First-principles data

SrAgCuSi2 [I-4m2]; vdW-DF3-opt2; electronic DOS in a window of about ±0.4 eV centered on the Fermi energy 0.325 states/eV per atom
La₆Ir₂CoAu [R3], Ru_Ir (next to 1 Au and 6 La), site fraction 1/6; HSE06; electronic DOS in a window of about ±0.4 eV centered on the Fermi energy 0.626 states/eV per atom
Y₅TiN₆ [C2/m], P_N (site 1 of 2), site fraction 1/18; HSE06; electronic DOS in a window of about ±0.4 eV centered on the Fermi energy 0.138 states/eV per atom
ZrCuSn [P6̄m2], As_Sn, site fraction 1/12; SOGGA; electronic DOS in a window of about ±0.4 eV centered on the Fermi energy 0.459 states/eV per atom
Y₅Ir₂Sb [I4/mcm]; HSE06; electronic DOS in a window of about ±0.4 eV centered on the Fermi energy 0.672 states/eV per atom
YPdAs₂ [C2/m], Ni_Pd, site fraction 1/8; r2SCAN (remark: doubtful: the cells may differ in a second way, such as a distortion that only some of them made, so their differences needn't come from the stated change); electronic DOS in a window of about ±0.4 eV centered on the Fermi energy 0.573 states/eV per atom
Ag2CuSbTe4 [I-42m]; r2SCAN; electronic DOS in a window of about ±0.4 eV centered on the Fermi energy 0.415 states/eV per atom
CaMgAl [P6̄2m], Ge_Al (next to 6 Ca and 3 Mg), site fraction 1/9; r2SCAN; electronic DOS in a window of about ±0.4 eV centered on the Fermi energy 0.431 states/eV per atom
ZrPtIn [F4̄3m]; HSE06; electronic DOS in a window of about ±0.4 eV centered on the Fermi energy 1.145 states/eV per atom
LaRhGe₂ [Cmcm], neutral v_La, 32-atom supercell; HSE06; electronic DOS in a window of about ±0.4 eV centered on the Fermi energy 0.422 states/eV per atom
Zr₄CuC₂N [R3̄m], neutral v_Zr (3-fold site), 32-atom supercell; BEEF-vdW; electronic DOS in a window of about ±0.4 eV centered on the Fermi energy 0.501 states/eV per atom
Ca₂MgNi₂ [P4/mbm], neutral v_Mg, 30-atom supercell; LDA; electronic DOS in a window of about ±0.4 eV centered on the Fermi energy 0.651 states/eV per atom
Pd₃NiCu₂ [P4/mmm], neutral v_Pd (next to 8 Cu), 24-atom supercell; r2SCAN; electronic DOS in a window of about ±0.4 eV centered on the Fermi energy 0.647 states/eV per atom; spin polarisation in the vicinity of the Fermi level -47.32 %; cell spin magnetic moment 5.831 Bohr magnetons; maximum local spin moment 1.092 Bohr magnetons
Zr₂TiN₂ [C2/m]; LDA; electronic DOS in a window of about ±0.4 eV centered on the Fermi energy 0.464 states/eV per atom
VCu₅Al₂ [Pmmm]; r2SCAN+rVV10; electronic DOS in a window of about ±0.4 eV centered on the Fermi energy 0.287 states/eV per atom; maximum local spin moment 1.974 Bohr magnetons
Mn₂Fe₃Ge₃ [R3̄m]; r2SCAN; electronic DOS in a window of about ±0.4 eV centered on the Fermi energy 0.749 states/eV per atom; spin polarisation in the vicinity of the Fermi level -42.84 %; maximum local spin moment 3.060 Bohr magnetons